Calculated properties

Crystal	Space group	Functional	Density [g/cc]	⟨dNN⟩ [Å]	a [Å]	Lattice constant c [Å]	Average distance d_avg from In to the 4 nearest atoms [Å]
InAlN2	P3m1	LDA	5.582	1.940	3.283	5.412	2.100